First-principles data

rhombohedral PtBe3Al2 in R3m, #160 by DFT-r2SCAN => theoretical density 6.72 g/cm3, ΔE vs. competing phases 244 meV/atom, cohesion energy 4.29 eV atom⁻¹, electronic DOS g(E_F) 0.21 per eV per atom
rhombohedral ZnPtO3 in R3c, #161 by DFT-r2SCAN => theoretical density 9.68 g/cm3, ΔE vs. competing phases 62 meV/atom, cohesion energy 4.12 eV atom⁻¹
Ir4Pt4BeSi3 in P-43m by DFT-r2SCAN => theoretical density 15.57 g/cm3, ΔE vs. competing phases 76 meV/atom, cohesion energy 6.36 eV atom⁻¹, electronic DOS g(E_F) 0.44 per eV per atom
LaInP2S6 in P21 by DFT-r2SCAN => theoretical density 3.41 g/cm3, ΔE vs. competing phases 65 meV/atom, cohesion energy 4.03 eV atom⁻¹
orthorhombic SrRh2O4 in Pnma, #62 by DFT-r2SCAN => theoretical density 7.38 g/cm3, ΔE vs. competing phases -36 meV/atom, cohesion energy 5.04 eV atom⁻¹
hexagonal trimagnesium dinitride in P6_3/mmc, #194 by DFT-r2SCAN => theoretical density 2.68 g/cm3, cohesion energy 3.80 eV atom⁻¹; vs expt.: Mg3N2 (Ia-3): cohesive energy 439.58 kcal/mol (0 K); Mg3N2 (cubic, Ia-3): density 2.71 g/cm³ (298 K)
tetragonal ZnSb2 in P4_12_12, #92 by DFT-r2SCAN => theoretical density 5.49 g/cm3, ΔE vs. competing phases 8 meV/atom, cohesion energy 2.28 eV atom⁻¹
Ca3Cr2O8 in C2/c by DFT-PBEsol => theoretical density 3.66 g/cm3, ΔE vs. competing phases 24 meV/atom, electronic DOS g(E_F) 0.66 per eV per atom
orthorhombic BeGaNS in Pca2_1, #29 by DFT-r2SCAN => theoretical density 4.09 g/cm3, ΔE vs. competing phases 27 meV/atom, cohesion energy 4.53 eV atom⁻¹
Li2CdAl in F-43m by DFT-r2SCAN => theoretical density 3.76 g/cm3, ΔE vs. competing phases 9 meV/atom, cohesion energy 2.19 eV atom⁻¹, electronic DOS g(E_F) 0.24 per eV per atom
monoclinic Li2FeAuO4 in P2/m, #10 by r2SCAN+U => theoretical density 6.53 g/cm3, ΔE vs. competing phases 160 meV/atom
rhombohedral Sr3Sn4S5 in R-3m, #166 by r2SCAN+rVV10 => theoretical density 4.03 g/cm3, ΔE vs. competing phases 94 meV/atom, cohesion energy 4.25 eV atom⁻¹